Computed values

(0001)-oriented wurtzite Al₀.₆₇Sc₀.₃₃N between shorted (111)-oriented aluminum electrodes, 10 cation planes thick, ordered alloy with zigzag chains of the rarer cation, fcc Al strained to fit the film, abrupt single-domain model, at the interface that the polarization points away from
functional: r2SCAN+rVV10
remark: not checked against measurements; an electrode reconstructed
areal density of contacts between nitrogen in the film and aluminum in the electrode: 10.9 per nm²
d_min(N_film–Al_electrode): 1.92 angstrom
average N(film)–Al(electrode) bond length: 1.94 angstrom
areal density of contacts between scandium in the film and aluminum in the electrode: 14.5 per nm²
d_min(Sc_film–Al_electrode): 2.96 angstrom
average Sc(film)–Al(electrode) bond length: 3.24 angstrom